- F8Ni3Pd [R-3, No. 148]: PBE+U magnetic moment 0.3 Bohr magnetons per atom
- hexagonal FeSe [P63/mmc], -1.5% biaxial strain in the (0001) plane: PBE magnetic moment 1.1 Bohr magnetons per atom
- Cr4S3OBr4, sheet, +2% biaxial strain in its plane: LDA magnetic moment 1.0 Bohr magnetons per atom
- CeIrSi3 [I4mm, No. 107]: PBEsol magnetic moment 0.1 Bohr magnetons per atom
- CuMn6N2Zn [P4/mmm, No. 123]: PBE magnetic moment 0.9 Bohr magnetons per atom
- MnRuAs [P-62m], -3% biaxial strain in the (0001) plane, other dimensions held: PBE magnetic moment 1.3 Bohr magnetons per atom [expt.: unstrained MnRuAs (Fe2P type, P-62m): saturation moment per atom 1.3 μB]
- hexagonal FeGeNi, +2.4% biaxial strain in the (11-20) plane, other dimensions held: LDA (VWN) magnetic moment 0.8 Bohr magnetons per atom
- Bi2TiFeO6 [Amm2]: r2SCAN magnetic moment 0.4 Bohr magnetons per atom
- CuFe6Sn4 [R-3m, No. 166], at 20 GPa: r2SCAN magnetic moment 1.2 Bohr magnetons per atom
- BaBi2Co2O7 [C2, No. 5]: PBE+U magnetic moment 0.0 Bohr magnetons per atom
- Cd4MnS5 [P3m1, No. 156]: PBE0 magnetic moment 0.5 Bohr magnetons per atom
- Na5EuNbAs4 [Cc]: PBE+U magnetic moment 0.0 Bohr magnetons per atom
- AuC2O6V [R-3, No. 148]: WC magnetic moment 0.2 Bohr magnetons per atom
- Pt4GeV [P-6m2], +2.4% biaxial strain in the (0001) plane: r2SCAN magnetic moment 0.3 Bohr magnetons per atom
- Co2Ga2La3 [Pbcm, No. 57]: PBE magnetic moment 0.0 Bohr magnetons per atom
- CrKO3Y [Imm2, No. 44]: PBEsol (remark: not the ground state) magnetic moment 0.5 Bohr magnetons per atom
- CaMnO2S [P4/mmm, No. 123], at 6 GPa: WC magnetic moment 0.0 Bohr magnetons per atom
- V9Re4As [P63/mmc]: PBE magnetic moment 0.0 Bohr magnetons per atom
- FeNaO6Sn2 [C2/c, No. 15], +0.8% biaxial strain in the (001) plane: LAK (remark: not the ground state) magnetic moment 0.5 Bohr magnetons per atom
- AuCeSn [P6_3mc, No. 186], +1% uniaxial strain along [0001]: PBEsol magnetic moment 0.3 Bohr magnetons per atom
- Hf2Nb2CrN5 [I4/mmm], -2.4% biaxial strain in the (001) plane: LDA magnetic moment 0.2 Bohr magnetons per atom
- Fe2Mn3O8 [Cmce]: r2SCAN magnetic moment 0.1 Bohr magnetons per atom
- B2FeNi [Amm2, No. 38], +1% uniaxial strain along [010]: AM05 magnetic moment 0.2 Bohr magnetons per atom
- BiFe4P [P4mm, No. 99]: SCAN magnetic moment 0.0 Bohr magnetons per atom
- cubic O3SrV: PBE (remark: doubtful) magnetic moment 0.1 Bohr magnetons per atom
- SrMnO3 [C2221]: LAK (remark: not the ground state) magnetic moment 0.6 Bohr magnetons per atom
- TlMnF3 [Pm-3m]: LDA (remark: not the ground state) magnetic moment 1.0 Bohr magnetons per atom
- CoFe2Mn [Pmmm, No. 47]: PBE+D2 (remark: doubtful) magnetic moment 0.7 Bohr magnetons per atom
- ordered MnHg0.5Cd0.5 [Fm-3m, No. 225]: LDA (VWN) magnetic moment 0.0 Bohr magnetons per atom
- CoO6Pb2V [Pmm2, No. 25]: PBEsol magnetic moment 0.4 Bohr magnetons per atom
- Fe4NiPd2Pt [C2/m, No. 12], on the lattice of Fe4Co2PtNi: PBE magnetic moment 1.6 Bohr magnetons per atom
- La4FeCuO8 [Cmmm], +1.6% biaxial strain in the (010) plane: PBEsol magnetic moment 0.2 Bohr magnetons per atom